2H-AlN, V_Al-Sc_Al associate, charge 0, spin 3/2, about Cs symmetry, nucleus: Al with 4 N at 1.87 to 1.89 Å, 1.87 Å from the atom with the most spin, mean of 2 alike, the higher in isotropic coupling's size of 2 such
functional: r2SCAN on HSE06 geometries
remark: the sign means little, as η is near 1
²⁷Al nuclear quadrupole coupling constant (NQCC): 2.57 MHz

alpha-Al2O3, Zr_Al-Ca_Al associate, charge -1, spin 1/2, about C3 symmetry, nucleus: Al with 6 O at 1.81 to 2.00 Å, 2.89 Å from the atom with the most spin, mean of 3 alike
functional: DD-PBE0 on HSE06 geometries
²⁷Al nuclear quadrupole coupling constant (NQCC): 4.70 MHz
spin density integrated over the atom's Voronoi cell: 0.002 electrons